DFT results

Q: What does HISS give for an O vacancy with added 2 F near the interface of amorphous SiO2 on amorphous InGaZnO4 (model 2) (2.3 angstroms inside the InGaZnO4 (amorphous) from interface 1) (remark: one site in one model; shallow levels aren't counted)?
A: The thermodynamically stable charge state for all Fermi levels in the gap of amorphous InGaZnO4 is 0.00 e.